With r2SCAN+U, we obtain for Mg2Ni2Ta2O9 [P-3c1, #165] a formation energy of -2.67 eV/atom.
With r2SCAN+rVV10, we obtain for HfSn2 [Fddd, #70] a bulk modulus of 101 GPa.
With PBEsol, we obtain for BeScAlO4 [Pnma, #62] a net magnetic moment of 0.00 μB/atom.
With r2SCAN, we obtain for BaGa4O7 [P312, #149] a bulk modulus of 148 GPa.